Computed values

r2SCAN+rVV10 predicts that tricarbonyl(trimethylenemethane)ruthenium adsorbed on a full inhibitor layer of aniline (bound by aniline → aniline*; 0.9 per nm²) on amorphous Al2O3 with a surface F density of 7.2 nm⁻² (supercell area of 1.11 nm²) (remark: not checked against measurements; one patch of a glass that a learned potential made; the slab has a lower form) has a molecular adsorption energy (negative if bound) of -0.74 eV.
optB88-vdW//r2SCAN+rVV10 predicts that H2 adsorbed on a-HfO2 (6.7 OH/nm²) after dissociative adsorption of WCl5 into WCl4* and Cl* (supercell area of 1.19 nm²) (remark: not checked against measurements; one patch of a glass that a learned potential made) has a molecular adsorption energy (negative if bound) of -0.04 eV.